DFT (LDA) gives PTe2Y3 (#164) a density of states within about 0.2 eV of the Fermi energy of 0.469 states/eV per atom.
N12 gives φ-Al10Mn3 (remark: doubtful: it includes the strain energy of another functional's geometry) a ΔE_f of -0.29 eV atom⁻¹.
hybrid DFT (HSE06) gives CaGaIr2Y(010) (#44) (slab thickness = 8.6 Å) (remark: doubtful: it includes the strain energy of another functional's geometry) an E_surf of 1.45 J m⁻².
DFT-PBEsol predicts that Ba2BiPd4Sn3 (#21) has a density of states within about 0.4 eV of the Fermi energy of 0.529 states/eV per atom.
HISS gives Au2Nb(001) (#139) (slab thickness = 6.0 Å) (remark: doubtful: it includes the strain energy of another functional's geometry) an E_surf of 1.22 J m⁻².
DFT (r2SCAN) gives Ag6Au8Pt(10-11) (#148) (slab thickness = 11.7 Å) a density of states within about 0.2 eV of the Fermi energy of 0.259 states/eV per atom.
r²SCAN+D3(BJ) predicts that an isolated sheet of Hf2S4Te2V (#12) (2-layer slab) has a work function Φ of 5.72 eV.
hybrid DFT (HSE06) gives Fe4Ni5 (#139) a calculated energy band gap of 0.00 eV.